Simulation summary

Within r²SCAN+rVV10, a surface Si atom (bonded to 3 N, and to Ru of the adsorbate; 0.1 Å below the adsorbate-free surface's top heavy atom) beside intact adsorbed RuCp2 on β-Si3N4 (0001) surface without adsorbates (0.67 nm⁻² coverage) (remark: the surface is metastable, as it has a lower form; partly dissociated, with a bond stretched by over 18%) is found to have a shortest Si–N bond length of 1.72 Å, a d_max(Si–N) of 1.80 Å and a silicon–ruthenium bond distance to the adsorbate of 2.57 Å.